Simulation summary

With r²SCAN, we obtain for Ca$_{5}$IrGe$_{2}$ (space group #69) a density of 4.21 g/cm³, an energy above competing phases of 64 meV/atom, a cohesive energy of 3.75 eV/atom and a states at Fermi level of 0.27 per eV per atom.
With r²SCAN, we obtain for CeNi3Al6 (space group P6/mmm) a density of 5.26 g/cm³, an energy above competing phases of 172 meV/atom, a cohesive energy of 4.41 eV/atom and a states at Fermi level of 0.44 per eV per atom.
Calculations on MgIrGa (space group #107) with r²SCAN yield a density of 10.47 g/cm³, a cohesive energy of 4.34 eV/atom and a states at Fermi level of 0.33 per eV per atom.
With r²SCAN+rVV10, we obtain for MnBi (space group #129) a density of 7.71 g/cm³, an energy above competing phases of 280 meV/atom, a cohesive energy of 2.77 eV/atom and a states at Fermi level of 0.32 per eV per atom. Measurements on MnBi (NiAs type, P63/mmc) find a density of 9040 kg/m³.
With GGA-PBE, we obtain for DyPtAuIn (space group #131) a density of 13.52 g/cm³ and a states at Fermi level of 0.47 per eV per atom.
Calculations on Rb$_{2}$Fe$_{2}$O$_{5}$ (space group #129) with r²SCAN+U yield a density of 4.14 g/cm³ and a states at Fermi level of 0.21 per eV per atom.
With GGA-PBE, we obtain for NaFeS2 (space group I-42d) a density of 2.58 g/cm³, an energy above competing phases of 41 meV/atom and a cohesive energy of 3.74 eV/atom.
Calculations on Fe3GaS6 (space group P1) with r²SCAN+rVV10 yield a density of 3.38 g/cm³, an energy above competing phases of 106 meV/atom and a cohesive energy of 4.14 eV/atom.
With r²SCAN, we obtain for LuPdZn$_{2}$ (space group #225) a density of 10.38 g/cm³, an energy above competing phases of 110 meV/atom, a cohesive energy of 3.35 eV/atom and a states at Fermi level of 0.36 per eV per atom.
With r²SCAN+U, we obtain for V$_{7}$O$_{8}$ (space group #121) a density of 5.23 g/cm³ and a states at Fermi level of 0.399 per eV per atom.
With r²SCAN+rVV10, we obtain for CuRe3Te4Br2 (space group P-1) a density of 8.17 g/cm³, an energy above competing phases of 6 meV/atom and a cohesive energy of 4.37 eV/atom.
With GGA-PBEsol, we obtain for RaTe2 (space group C2/c) a density of 6.39 g/cm³.